First-principles data

Sn₂GeSiO₈ in Pmmm
functional: HSE06@PBE
calculated smallest direct gap: 2.712 eV

LaCeSb₂Te₂ in P4mm, -1.5% uniaxial strain along [100]
functional: PBEsol
largest spin moment on one atom: 0.579 μB
energy relative to the unstrained cell: 1.578 meV/atom
uniaxial stress, positive in tension: -1.139 GPa